DFT results

HSE06 gives a nearest-neighbor As(N)–Be(Ga) pair in GaN (charge 0, spin 1/2, about Cs symmetry, nucleus: N with 1 Be at 1.73 Å and 3 Ga at 1.94 to 1.98 Å, 3.02 Å from the atom with the most spin) a principal ¹⁴N hyperfine value (smallest in size) of 7.01 MHz, a principal ¹⁴N hyperfine value (middle in size) of 7.18 MHz, a principal ¹⁴N hyperfine value (largest in size) of 18.2 MHz and a core-polarization part of the isotropic ¹⁴N hyperfine coupling of -3.57 MHz.